First-principles data

When the reaction PhNMe2 → C8H10N* + H* (by C-H scission; PhNMe2 = N,N-dimethylaniline) on W(110) (clean surface) (1.13 nm² cell) is calculated with rev-vdW-DF2//r²SCAN+rVV10 (remark: not checked against measurements), the adsorbed-product state energy with respect to the isolated reactants is -3.88 eV.
When the reaction BHF* → BF* + H* on Mo(110) is calculated with rev-vdW-DF2 (remark: not checked against measurements), the ΔE_rxn (species adsorbed separately) is -0.26 eV.
We ran rev-vdW-DF2//r²SCAN+rVV10 on the etch step (*Si)SiHF2 → *SiH + SiF2(g) (SiF2 leaving) on H-terminated Si(111) with one H per top-layer Si atom (1.15 nm² cell) (remark: not checked against measurements) and found that its ΔE_rxn (to adsorbed products) is 1.28 eV.
When surface decomposition of Al(CH3)2ClF* to Al(CH3)2Cl* + F* on the Al termination of Al3Ti(110) is calculated with rev-vdW-DF2 (remark: this method puts whole depositions too far uphill; an adsorbate has partly split), the ΔE_rxn (species adsorbed separately) is 0.57 eV.
When CH3NC(CH3)NCH* → CH3NC(CH3)NC* + H* on Ir(111) is calculated with optB88-vdW//rev-vdW-DF2 (remark: not checked against measurements), the ΔE_rxn (species adsorbed separately) is -0.11 eV.
When the reaction SiMe2(NMe2)2 → C6H17N2Si* + H* (by C-H scission; SiMe2(NMe2)2 = bis(dimethylamino)dimethylsilane) on Cu(111) (clean surface) (0.88 nm² cell) is calculated with RPBE//r²SCAN+rVV10 (remark: not checked against measurements), the energy of the adsorbed products relative to the separated reactants, with surface annealing is 1.73 eV.
When N(CH3)3* → CH3N(CH2)CH3* + H* on Co(0001) is calculated with rev-vdW-DF2 (remark: not checked against measurements), the ΔE_rxn (species adsorbed separately) is -0.13 eV.
When Ti(NH)Br2(a) → TiNBr2(a) + H(a) on TiN(100)-N/Ti is calculated with rev-vdW-DF2 (remark: this method puts whole depositions too far uphill), the ΔE_rxn (species adsorbed separately) is 0.74 eV.